Calculated properties

[r²SCAN+rVV10] ordered GeSe0.5S0.5 in P21/m, #11: G-modulus = 22 GPa, E-modulus = 52 GPa
[DFT (r2SCAN)] Fe2Co2Al7 in I4/mmm, #139: G-modulus = 115 GPa, E-modulus = 278 GPa
[DFT (r2SCAN)] Zr6ON in P-31c, #163: G-modulus = 79 GPa, E-modulus = 200 GPa
[r²SCAN+U] BaCu(PO4)F in P212121, #19: G-modulus = 39 GPa, E-modulus = 101 GPa